We ran HSE06 ΔSCF on r2SCAN geometries on the Si–Y complex (Si_{Hf}–Y_{Hf}) in monoclinic HfO2 [P21/c, no. 14] (charge -1, atom: Si with 4 O at 1.64 to 1.71 Å, part of the defect) (remark: such values missed their lab check; the frozen core may make Si's shifts 10 to 20% too large) and found that its Si 2p core-level binding energy shift relative to substitutional Si on the Hf site in charge state 0 is -0.29 eV.
We ran r²SCAN on a Cr atom occupying an Y lattice site (Cr_{Y}) in rhombohedral YOF (remark: this charge state isn't settled) and found that its shortest Cr–O bond length, q = -3 is 2.02 Å and its displacement of Cr from the lattice site in charge state -3 is 0.79 Å.
We ran harmonic transition-state theory on optB88-vdW//rev-vdW-DF2 on SiH3N(CH3)2* → N(CH3)2* + SiH3* over NiSi(111) terminated by Ni and Si, acac precoverage 1.9 nm⁻² (1.54 nm² cell, acac: acetylacetonate) (remark: the same calculation in rev-vdW-DF2 missed its lab check on clean surfaces' barriers; an adsorbed state may be short-lived; no saddle, and the path may rise further; may be too fast, as any rise to the separated fragments isn't counted) and found that its log10 of the rate constant of the forward reaction in s⁻¹ at 200 °C is 6.0, its log10 of the rate constant of the forward reaction in s⁻¹ at 300 °C is 6.8 and its log10 of the rate constant of the forward reaction in s⁻¹ at 400 °C is 7.4.
When the band of the twist of NH2 bonded to two Ru (2 modes per cell) at the reacting site after the step N2H4 → NH2* + NH2* (N2H4 dissociates at its N-N bond) on clean Ru(0001) (1.0 nm² cell) is calculated with PBEsol (remark: such values missed their lab check in r2SCAN+rVV10; the product may have lower forms), the intensity-weighted mean harmonic frequency is 609 cm^-1.